Simulation summary

We ran DFT (PBEsol) on the (10-11) surface of IrRh4 intermetallic in R-3m (4.6 Å thick) and found that its WF is 5.2 eV. When W substituting for Cd in rock-salt CdS in Fm-3m (1 in 16) is calculated with DFT (PBEsol) (remark: doubtful: the moment doesn't fit the electron count, so bands are partly filled on this k-mesh), the total spin magnetic moment of the cell is 3.231 Bohr magnetons and the largest on-site spin moment is 1.732 Bohr magnetons. We ran TM on a W_Rh^0 center (next to 4 Co, 4 Rh and 4 Ti) in TiWRh3Co3 intermetallic in P-4m2 (32-atom supercell, elemental reference states) (remark: doubtful: it includes the strain energy of another functional's geometry) and found that its formation energy E_f is 1.7 eV. We ran vdW-DF on PtInF6 in C2/m and found that its mean density of states in a window of roughly ±0.4 eV centred on EF is 0.343 states/eV per atom. We ran r2SCAN+rVV10+SOC on Y substituting for Ca in Ca2Pd3Al4Ge in P-4m2 (1 in 8) and found that its mean density of states in a window of roughly ±0.4 eV centred on EF is 0.433 states/eV per atom. When the (11-20) surface of rubidium potassium cadmium phosphide (Rb2K2CdP2) in R-3m (14.5 Å thick) is calculated with HSE06 hybrid DFT, the specific surface energy is 0.3 J/m^2. When full-Heusler Co2HfSn is calculated with PBEsol+DMFT, the largest screened d-shell local moment in the paramagnetic phase is 0.524 Bohr magnetons and the instantaneous d-shell moment (maximum over sites) is 1.433 Bohr magnetons. We ran r2SCAN meta-GGA on a Te_Br center in copper gallium bromide (CuGaBr4) in I-4 (sublattice concentration 1/20) and found that its total spin magnetic moment of the cell is 1 Bohr magnetons. When the (110) surface of HfIrCuAl intermetallic in F-43m (6.6 Å thick) is calculated with PET-OMAD-S (machine-learned potential), the specific surface energy is 1.7 J/m^2. When the (11-20) surface of cesium potassium gold arsenide (Cs3K2AuAs2) in R-3m (8.9 Å thick) is calculated with DFT (PBEsol) (remark: doubtful: the gap is so narrow that the bands may be crossed or inverted), the computed min. direct gap is 0.218 eV. We ran r2SCAN meta-GGA on Zr2CoPt intermetallic in Pmc2_1 and found that its E_form is -0.7 eV per atom. We ran DFT (PBEsol) on a Sc_Bi^0 center in BiP2Sc3 in P6_3/mmc (36-atom supercell, elemental reference states) and found that its formation energy E_f is 2.0 eV. When Y2Co3Rh intermetallic in R-3m is calculated with DFT (PBEsol) (remark: not the ground state), the mean density of states in a window of roughly ±0.4 eV centred on EF is 1.136 states/eV per atom, the spin polarization P close to the Fermi level is -33.92 %, the isotropic shear modulus μ (Hill approximation) is 45.58 GPa, the modulus of elasticity (Hill average) is 120.8 GPa, the elastic constant C11 is 197.1 GPa and the elastic constant C12 is 108.4 GPa. We ran HISS on BrLiO2Po (001) in P2_1/m (14.3 Å thick) and found that its ionisation energy is 6.9 eV. When the (10-11) surface of Sr4S3 in R-3m (7.3 Å film) is calculated with DFT (PBEsol) (remark: doubtful), the mean density of states in a window of roughly ±0.2 eV centred on EF is 0.519 states/eV per atom. When the (11-20) surface of gadolinium thallium selenide (GdTlSe2) in R-3m (4.1 Å thick) is calculated with LDA+U+SOC (remark: doubtful: it includes the strain energy of another functional's geometry), the specific surface energy is 0.6 J/m^2. We ran HISS+SOC on Al5P4Sb in I-4 and found that its computed E_gap is 2.3 eV. We ran DFT-LDA on a Pd_Pt center in Zr2PtNi2 intermetallic in P4/mbm (sublattice concentration 1/6) and found that its mean density of states in a window of roughly ±0.4 eV centred on EF is 0.685 states/eV per atom. We ran r2SCAN meta-GGA on the (010) surface of Sc3AsTe3 in P21/m (7.9 Å film) and found that its ionisation energy is 5.1 eV. When an Al_Ga^0 center in Al3GaN3P in Amm2 (64-atom host supercell) is calculated with HSE06 hybrid DFT, the computed maximum gap around the Fermi energy is 0.319 eV and the computed energy gap between occupied and unoccupied states is 0.319 eV. We ran DFT (PBEsol) on potassium scandium sulfide (KScS2) in R-3m and found that its computed maximum gap around the Fermi energy is 1.626 eV and its computed energy gap between occupied and unoccupied states is 1.626 eV. When an As_Se center (site 5 of 8) in gallium aluminum selenide (Ga3AlSe4) in P3m1 (sublattice concentration 1/24) is calculated with SevenNet-l3i5+D3(BJ) (machine-learned potential), the energy of substitution is 1.3 eV. When the (110) surface of Sc2RuSn in P4/mmm (4.5 Å film) is calculated with r2SCAN meta-GGA, the WF is 3.7 eV. We ran r2SCAN meta-GGA on Y5Sn3 in P63/mcm and found that its lattice constant a is 8.957 Å and its cell length c is 6.593 Å. When Y5Sn3 (P63/mcm) is measured, a = 8.902, c = 6.536 Å (hexagonal, hP16). When Br4I2Rb2Ti (001) in C2/m (12.4 Å thick) is calculated with DFT (PBEsol), the ionisation energy is 5.8 eV. We ran DFT-LDA on V7Al intermetallic in Cmmm and found that its mean density of states in a window of roughly ±0.4 eV centred on EF is 1.237 states/eV per atom. When HfV4W4 intermetallic in Imm2 is calculated with PET-MAD-S 1.6 (machine-learned potential), the shear sound speed (polycrystalline) is 2.272 km/s and the Debye temperature ΘD from the average sound velocity is 304.8 K. When LaAg2AlIn in P4/mmm is calculated with r2SCAN meta-GGA, the mean density of states in a window of roughly ±0.4 eV centred on EF is 0.582 states/eV per atom. We ran DFT (PBEsol) on SnPb3 intermetallic in I-42d and found that its computed E_gap is 0.0 eV. We ran PBEsol+D3(BJ) on rubidium strontium tin telluride (Rb2SrSnTe4) in I-42m and found that its me* is 0.40 m_e. When GeS4Sr2 in Fddd is calculated with r2SCAN meta-GGA, the E_form is -1.6 eV per atom. We ran RS-DDH on ScAlO3 perovskite in Pnma and found that its computed maximum gap around the Fermi energy is 7.329 eV and its computed energy gap between occupied and unoccupied states is 7.329 eV.